{"formula": "CCHCHCHCC(ads) on Mo(111)", "xc": "RPBE//rev-vdW-DF2", "remark": "the same calculation in rev-vdW-DF2 missed its lab check", "ΔE_form (ref. CH4(g) and H2(g)) [eV]": 6.78}